When ZnAuSb (P6₃mc, #186) is calculated with DFT-PBEsol, the volume is 21 Å³ per atom.

When PbSeS (P4/mbm, #127) is calculated with HISS+SOC, the volume is 25 Å³ per atom.

We ran PET-OMat-S (machine-learned potential) on NdMgPO (R3̄m, #166) (+0.8% equibiaxial strain in (112̄0)) and found that its volume is 19 Å³ per atom.

We ran WC on Sc₄BSb₂ (I4/mmm, #139) and found that its volume is 21 Å³ per atom.

We ran DFT-r2SCAN on EuZnIn (Imm2, #44) (-0.8% equibiaxial strain in (001)) and found that its volume is 25 Å³ per atom.

We ran PET-OMat-S (machine-learned potential) on HfTiMo₂Si₄ (Pmm2, #25) (P = 4.5 GPa) and found that its volume is 15 Å³ per atom.

When YRu4Si6 (I-42m) is calculated with DFT-PBEsol, the volume is 16 Å³ per atom.

We ran OFR2 on NpAsTe (P4/nmm) and found that its volume is 25 Å³ per atom.

We ran SevenNet-l3i5 (machine-learned potential) on Co2AgCu (Cm) and found that its volume is 13 Å³ per atom.

We ran DFT-PBEsol on La₂Bi (I4/mmm, #139) and found that its volume is 33 Å³ per atom.

When TaPd (P4/nmm, #129) is calculated with EAM (force field) (remark: doubtful: it relaxed to a cell whose proportions differ from the given one's by over 8%), the volume is 17 Å³ per atom.

When Sc2TaNbO8 (Pnc2) (at 4 GPa) is calculated with DFT-r2SCAN, the volume is 11 Å³ per atom.

When CoNi3Si8 (Cmmm) (+0.75% biaxial strain in the (010) plane) is calculated with vdW-DF, the volume is 14 Å³ per atom.

We ran DFT-r2SCAN on La₄Ni₈AgPtSb₆ (I4̄2m, #121) and found that its volume is 20 Å³ per atom.

We ran PET-OMat-S (machine-learned potential) on TiW₄ (I4/m, #87) and found that its volume is 16 Å³ per atom.

We ran DFT-PBEsol on NaScAs₂O₇ (C2, #5) and found that its volume is 13 Å³ per atom.

When RhPt5Cu4 (P4/mmm) is calculated with DFT-HSE06, the volume is 14 Å³ per atom.

We ran DFT-r2SCAN on SrPbCo₄C₄ (I422, #97) and found that its volume is 16 Å³ per atom.

When Cs3K3As2 (R-3m) is calculated with DFT-HSE06, the volume is 53 Å³ per atom.

We ran CHGNet 0.3.0 (machine-learned potential) on Li2CdSiS2Se2 (Cc) and found that its volume is 23 Å³ per atom.

We ran DFT-r2SCAN on Pd₅Hf (Cmmm, #65) and found that its volume is 16 Å³ per atom.

When KAlSeS (P1̄, #2) (P1̄ ordering, 43% unlike pairs) is calculated with DFT-HSE06, the volume is 29 Å³ per atom.

When ZrSnTe4 (Cmc21) (+0.75% uniaxial strain along [010]) is calculated with rev-vdW-DF2, the volume is 32 Å³ per atom.

We ran DFT-PBEsol on LiHfRhPb (F4̄3m, #216) and found that its volume is 17 Å³ per atom.

When LaZnGe (P6₃/mmc, #194) is calculated with PET-OMAD-S (machine-learned potential), the volume is 22 Å³ per atom.

We ran PET-OMAD-S (machine-learned potential) on Nb₄SnC₃ (P6₃/mmc, #194) and found that its volume is 13 Å³ per atom.

We ran DFT-r2SCAN on Ta₁₁Cr (Cmmm, #65) and found that its volume is 18 Å³ per atom.

When SnGeSe2 (R-3m) is calculated with DFT-PBEsol, the volume is 24 Å³ per atom.

When Zr₂Nb₂Cr₆CoNi (P2/m, #10) is calculated with HSEsol, the volume is 13 Å³ per atom.

When COSe (R3m, #160) (P = 4 GPa) is calculated with r2SCAN+D3(BJ), the volume is 18 Å³ per atom.

We ran PET-MAD-S 1.6 (machine-learned potential) on In₄NPAs₂ (P3m1, #156) and found that its volume is 24 Å³ per atom.

We ran DFT-HSE06 on TiNbPd₈ (P4/m, #83) (P = 2 GPa) and found that its volume is 15 Å³ per atom.